DFT results

With r²SCAN+rVV10, we obtain for F-43m Li2AgSb(110) on P-3m1 ZrS2(0001) an interfacial work of separation of 0.741 J/m^2, a shortest film–substrate distance of 2.39 angstrom and an interface dipole Δ of -1.19 eV.
Calculations on P4/nmm CuMnAs(110)/P6₃mc AlN(0001)A with r²SCAN+rVV10 (remark: this method failed a lab check: work of separation) yield an interfacial work of separation of 2.09 J/m^2.